According to SevenNet-l3i5 (machine-learned potential), Sr3Lu2O5Te [P4/mmm] has a volume of 19.1 Å³/atom.
At the r2SCAN level, Ag4CuAuNb2Te8 [I-4m2] shows a volume of 31.5 Å³/atom.